Crystal & Space group & Case & Theory & Result \\
\hline
CoMo17N36 & R3m & - & r2SCAN & atomic volume 9.4 A^3/atom \\
InSSc2 & P63/mmc & - & r2SCAN+rVV10 & atomic volume 20.7 A^3/atom \\
N2SnY3 (20-21) surface & P63/mmc & - & r2SCAN+rVV10 & surface formation energy 1.45 J/m2 \\
CdP4 & P21/c & (100) surface & r2SCAN & E_ad (intact CH4, r2SCAN) -0.12 eV \\